{"compound": "near-interfacial O_i defect in the SiO2-on-4H-SiC(1-100) structure", "system": "0.1 Å into the amorphous SiO2 from interface 2, bonded to 3 Si at charge +2, bonded to 2 Si at charge -2, Fermi level at the VBM of 4H-SiC, against O2 molecules", "method": "HISS", "remark": "one site in one model; its rebonding leaves an atom further out short of a bond; not checked against measurements", "E^f (q = -1) [eV]": 2.18}
{"compound": "NiSi(010) (clean surface, Pnma indexing, b = shortest axis)", "system": "surface Ni atom (bonded to 5 Si, and to I of the adsorbate; level with the adsorbate-free surface's top heavy atom) beside intact adsorbed SiI4, coverage 0.89 per nm²", "method": "PBEsol ΔSCF on r2SCAN+rVV10 geometries", "remark": "its lab check passed, but had no case like this; the thin slab distorts; the surface is metastable, as it has a lower form; partly dissociated, with a bond stretched by over 18%; at best metastable, as a reacted form is lower", "Ni 2p3/2 core-level shift with respect to the substrate line [eV]": -0.89}
{"compound": "orthorhombic antipolar ZrO2 (space group No. 61, Pbca) containing indium on 6.25% of its cation sites and charge-balancing oxygen vacancies on 1.56% of its O sites", "system": "clamped to the polar phase's (111) plane at -2% biaxial strain, in its own lowest orientation, one quasi-random Zr30In2O63 cell", "method": "HSE06 on r2SCAN+rVV10 geometries", "remark": "not checked against measurements", "computed energy gap (counting any defect levels) [eV]": 4.86}
{"compound": "4H-carborundum", "space_group": "No. 186", "system": "titanium interstitial defect, 4H polytype, charge +4, atom: Si with 4 C at 1.77 to 2.10 Å and 1 Ti at 2.34 Å, 2.3 Å from the defect", "method": "r2SCAN ΔSCF", "remark": "such values missed their lab check; the frozen core may make Si's shifts 10 to 20% too large", "Si 2p core-level shift relative to the same site in the perfect crystal [eV]": 2.29, "Si 2p core-level binding energy shift relative to the average over Si sites in the perfect crystal [eV]": 2.30, "initial-state contribution to the Si 2p core-level shift relative to the same site in the perfect crystal [eV]": 2.40, "final-state contribution to the Si 2p core-level shift relative to the same site in the perfect crystal [eV]": -0.11}
{"compound": "diamond-cubic germanium", "system": "platinum at a substitutional site, at the measured lattice, charge -1, spin 1/2, about Cs symmetry, nucleus: Ge with 4 Ge at 2.45 Å, 6.26 Å from the atom with the most spin, mean of 2 alike", "method": "PBEsol on HSE06 geometries", "remark": "not a gapped ground state in this method; sensitive to the k-mesh", "N↑ − N↓ in the atom's Voronoi cell [electrons]": 0.008}
{"compound": "amorphous mixed oxide of indium, gallium and zinc in the atomic proportions 2:3:1", "system": "O atom (neighbours Ga at 1.86 Å (which has 4 O), Zn at 1.88 Å (4 O), In at 2.10 Å (6 O)), defect-free, quenched sample 8, 1 eV broadening, energy scale calibrated to ZnO's measured peak", "method": "LAK with a full core hole on r2SCAN geometries", "remark": "not checked against measurements; a learned potential made the glass", "O K-edge absorption cross section at the 1st of 2 peaks [Mb]": 1.08, "peak absorption cross section at the oxygen K edge (2nd peak out of 2) [Mb]": 0.68}
{"compound": "near-interface Ge dangling bond (three O neighbours) with an extra H, GeO2 on Ge(110)", "system": "2.0 Å into the amorphous GeO2 from interface 2", "method": "HISS", "remark": "one site in one model; shallow levels aren't counted; a lower structure may be missing", "stable charge q for E_V ≤ E_F ≤ E_C of Ge [e]": 0.00}
{"compound": "N2H4 adsorbed on (111)-oriented rhodium after prior adsorption of 1.3 C₅H₅ groups per nm²", "system": "1.57 nm² cell", "method": "rev-vdW-DF2", "Bader net charge Q_ads [e]": 0.22, "adsorption-induced work function shift Δφ [eV]": -0.72, "top harmonic vibrational frequency of the adsorbed species [1/cm]": 3361}